Simulation summary

According to OFR2, trigonal GeSn11 [P31m, trigonal] (+4.5% [0001]/[1-100] shear strain) has a density of states within about 0.4 eV of the Fermi level of 0.080 states/eV per atom. At the MACE-MPA-0 (machine-learned potential) level, tetragonal YMgAsO [P4/nmm, tetragonal] shows a volume of 18.2 Å³ per atom.